Compound	Case	Method	Remark	Infrared intensity gained (per cell, as that of one line of the same height) [km/mol]
Si(110) with adsorbed H covering the rest of the surface	gain peak (mostly the Si-H stretch of SiH bonded to three Si) in the infrared difference spectrum (after less before, reacting groups only, field normal to the surface, 20 cm-1 line width) of the step GeH4(g) → GeH3* + H* (at two bonded surface atoms (bare Si and bare Si)), in-plane cell area of 1.3 nm²	r²SCAN+rVV10	not checked against measurements; this method's intensities are noisy on Si and Ge, and weak ones by twofold or more; the product may have lower forms	7.4